Calculated properties

| crystal | space group | system | method | remark | result |
|---|---|---|---|---|---|
| ZrPtZn | No. 189 | - | LDA | - | near-Fermi-level density of states (DOS, window half-width ≈ 0.4 eV) 0.610 states/eV per atom |
| Ba₂AuGa₃Ge₄ | No. 115 | neutral Ga monovacancy (5-fold site), calculated in a cell of 30 atoms | rMS-RPBEl | - | near-Fermi-level density of states (DOS, window half-width ≈ 0.4 eV) 0.376 states/eV per atom |
| YZr₂Ga₉ | No. 123 | neutral Zr monovacancy, calculated in a cell of 24 atoms | BEEF-vdW | doubtful | near-Fermi-level density of states (DOS, window half-width ≈ 0.4 eV) 0.386 states/eV per atom |
| rock salt niobium carbide | - | In replacing Nb, sublattice concentration 1/16 | r²SCAN+SOC | - | near-Fermi-level density of states (DOS, window half-width ≈ 0.4 eV) 0.355 states/eV per atom |
| NbW₃S₅Te₃ | No. 156 | Cl replacing Te (site 1 of 3), sublattice concentration 1/12 | HSE06 | doubtful: the cells may differ in a second way, such as a distortion that only some of them made, so their differences needn't come from the stated change | near-Fermi-level density of states (DOS, window half-width ≈ 0.4 eV) 0.211 states/eV per atom |
| Ti₆AuGa₅ | No. 71 | - | HISS | - | near-Fermi-level density of states (DOS, window half-width ≈ 0.4 eV) 0.515 states/eV per atom |
| Pt₂Ge | No. 157 | Co replacing Ge (site 1 of 2), sublattice concentration 1/9 | r2SCAN | - | near-Fermi-level density of states (DOS, window half-width ≈ 0.4 eV) 0.400 states/eV per atom; spin polarisation near the Fermi level -22.93 %; net spin magnetization integrated over the cell 3.247 Bohr magnetons; highest spin moment of any atom 2.254 Bohr magnetons |
| Ta2NbWRu2 | Cmmm | neutral Ta vacancy, 24-atom cell | rMS-RPBEl | - | near-Fermi-level density of states (DOS, window half-width ≈ 0.4 eV) 0.463 states/eV per atom |